DFT results

compound  symmetry  functional  basal spacing of the crystal [Å]  distance of closest approach between atoms of different layers [Å]
C14H18MgO6  P21/c  r2SCAN+rVV10  7.47  2.28